First-principles data

C on Si's site near the interface of SiO2 on 4H-SiC(11-20), 6.8 Å into the 4H-SiC from interface 1 / HISS (remark: one site in one model; shallow levels aren't counted) / most stable charge state from the VBM to the CBM of 4H-SiC 0.00 e
monoclinic ZrO2 (P21/c), Ca on Zr's site next to N on O's site, charge +2, spin 1/2, on the O site with 3 Zr at a mean 2.09 Å, about C1 symmetry, nucleus: Zr with 7 O at 2.04 to 2.49 Å, 3.41 Å from the atom with the most spin / PBEsol on HSE06 geometries (remark: the isotropic part is numerically unsure by about 3 MHz; the isotropic part lacks core polarization) / ⁹¹Zr Fermi contact term A_iso -8.76 MHz
short-circuited Ru(0001)/HfO₂(111)/Ru(0001) capacitor with a polar Pca2_1 film, 6 cation planes thick, hcp Ru strained to fit the film, abrupt single-domain model, polarization counted from cubic fluorite, with 1/2 O removed for each outermost cation at its top interface, polarized away from the top interface / PBEsol on r2SCAN+rVV10 geometries (remark: not checked against measurements) / normal component of the electric field within the film (negative if directed against the polarisation) 2.4 MV/cm
α-cristobalite SiO₂ (101) with silanol number αOH = 4.9 nm⁻² (single silanols), C atom (in C3H8O2V; bonded to 3 H and C; one of 2 alike) of the adsorbed product of the step O-VO(OiPr)2* → O-VHO(OiPr)* + Me2C=O (earlier: VO(OiPr)3 binds at O-H and loses OiPr as iPrOH), adsorbate coverage of 0.61 per nm² / HSE06 ΔSCF on r2SCAN+rVV10 geometries (remark: not checked against measurements; the product may have lower forms) / core-level C 1s binding-energy shift (relative to C bonded to 3 H and C in gaseous VO(OiPr)3) -0.06 eV
H/Si₀.₅Ge₀.₅(100)-(2×1) with 1 H on every dimer atom, reaction Si-H* + MgCp2 → Si-Mg(C5H5)* + CpH (ligand exchange on a hydrogen-ended surface), cell cross-section 1.22 nm² parallel to the surface / r2SCAN+rVV10 (remark: one random arrangement of the alloy) / interatomic distance of the newly created Mg-Si bond in the reaction product 2.55 Å
surface reaction SiH₂I₂(a) → SiH₂I(a) + I(a) on the Si termination of tetragonal MoSi₂(112) in the presence of 5.6 preadsorbed I atoms per nm², 1.24 nm² of surface per periodic cell / rev-vdW-DF2 (remark: not checked against measurements; the surface itself rearranges; the layer rearranges into a higher form than its reference, and a lower one may exist; an adsorbed state may be short-lived; the search may have missed a lower arrangement of the layer) / reaction energy with each species adsorbed separately 0.43 eV
InP(110) (clean surface), surface P atom (bonded to 3 In, and to Si of the adsorbate; 0.4 Å below the adsorbate-free surface's top heavy atom) beside reacted SiH2I2 (split into H2ISi (on In and P) and I (on In)), adsorbate coverage of 0.68 per nm² / r2SCAN+rVV10 (remark: other products may be lower) / minimum P–In bond length 2.57 Å / max. P-In bond distance 2.66 Å / P–Si bond length to the adsorbate 2.21 Å
amorphous indium zinc oxide with an atomic In:Zn ratio of 5:1, In atom (bonded to 5 O; 2.70 Å from the defect) at an O vacancy (charge +2; the missing O was bonded to 4 In; nearest metals In at 2.3 Å, In at 2.7 Å, In at 2.7 Å, In at 2.9 Å and In at 3.5 Å) / DFT (r2SCAN) (remark: not checked against measurements; a learned potential made the glass; includes a lasting rearrangement of the glass; without the cell's charged background, about 0.2 eV higher per unit of positive charge; with the core hole its sign may differ) / initial-state In 1s core-level binding energy shift relative to the In average in the defect-free film 0.94 eV / initial-state contribution to the In 1s binding energy shift, referenced to the same atom with no defect present 0.42 eV
freestanding (112)-oriented tetragonal HfO₂ (P42/nmc) thin film with a thickness of 7 cation layers, indices based on a 3.6 × 3.6 × 5.2 Å unit cell, bare surfaces / r2SCAN+rVV10 (remark: not checked against measurements; the k-mesh can miss a band edge) / EA (bulk band edge, mean of both faces) 2.04 eV
gaseous AlMe(OEt), name: ethoxo(methyl)aluminium / binary-encounter-Bethe (BEB) theory on G0W0 levels//ωB97X-D3(BJ) (remark: not checked against measurements) / total electron impact ionisation cross-section at 8 eV 0.0731 Å² / total electron impact ionisation cross-section at 10 eV 0.426 Å² / total electron impact ionisation cross-section at 12 eV 0.998 Å² / total electron impact ionisation cross-section at 15 eV 2.53 Å² / total electron impact ionisation cross-section at 20 eV 5.79 Å² / total electron impact ionisation cross-section at 30 eV 10.3 Å²
reaction Ti(CH3)2Cp2* → Ti(CH3)Cp2* + CH3* on Si/Ti-terminated C54-TiSi2(131) (axes a < b < c) / harmonic transition-state theory on r2SCAN+rVV10//rev-vdW-DF2 (remark: the same calculation in rev-vdW-DF2 missed its lab check on barriers; the barrier may be too low, as DFT didn't follow the whole path) / log10 k_fwd (s⁻¹) at 200 °C 10.6 / log10 k_fwd (s⁻¹) at 300 °C 11.2 / log10 k_fwd (s⁻¹) at 400 °C 11.6 / log10 of the reaction probability per gas-surface collision at 300 °C 0.0
a-In–Ga–Zn–O with cation ratio In:Ga:Zn = 4:1:1, Ga atom (neighbours O at 1.82, 1.83, 1.84 and 1.98 Å; nearest metal Ga at 3.11 Å; 2.52 Å from the defect) at interstitial H (charge +1; as a hydroxyl; nearest metals Zn at 2.4 Å, Ga at 2.5 Å, In at 2.6 Å, In at 2.8 Å and In at 2.9 Å) / HSE06 ΔSCF on r2SCAN geometries (remark: not checked against measurements; a learned potential made the glass; without the cell's charged background, about 0.2 eV higher per unit of positive charge) / core-electron binding energy shift ΔCEBE of Ga 2p from the Ga mean in the defect-free film 0.62 eV
clean Ir(111) single-crystal surface, ordered monolayer of the amine C18H39N (R-NH2 → RNH2*, R = octadecyl), packing density 5.24 molecules/nm², 1 per supercell / rev-vdW-DF2 (remark: not checked against measurements; a thicker slab probably binds a little more strongly) / energy of reaction per attached molecule starting from the unfunctionalised substrate and the gas (negative if downhill) -2.37 eV / reaction energy per unit area relative to the uncoated surface and gas-phase molecules (negative = favorable) -12.4 eV/nm²
4H-SiC (P6₃mc), palladium-on-silicon substitution (Pd_Si), 4H polytype, charge -1, spin 3/2, on the hexagonal site of Si, about C3v symmetry, nucleus: Pd with 4 C at 2.08 to 2.09 Å, part of the defect and with the most spin / PBEsol on HSE06 geometries (remark: transition-metal guests' couplings missed their lab check; the orbital term is left out, and may be large) / anisotropic hyperfine parameter b for ¹⁰⁵Pd (A∥ = a + 2b) 0.42 MHz
cubic TaN(100), initially unterminated, after 1.3 N/nm² were exchanged for 2 O each, removal of one surface atom as NO(g), simulation cell with a 0.77 nm² cross-section parallel to the surface / r2SCAN+rVV10 (remark: not checked against measurements; a rebuilt layer, which a real surface needn't reach; an upper bound; r2SCAN+rVV10's magnetism here may be an artefact; the starting surface has a lower form) / removal energy of the most easily removed site found, with surface species providing any ligands 9.20 eV
the gas-phase abstraction Cu(hfac)(cod) + OH → Cu(cyclo[CH2CH2CHCHCH2CHCHCH])(hfac) + H2O, cod: 1,5-cyclooctadiene, hfac: hexafluoroacetylacetonate / ωB97X-D3(BJ) / Cu Hirshfeld charge (first product) 0.44 e / interatomic distance R(O-H) of the newly created bond in the second product 0.96 Å / O-H Mayer BO (bond formed, product 2) 1.00 / O Hirshfeld charge (product 2) -0.33 e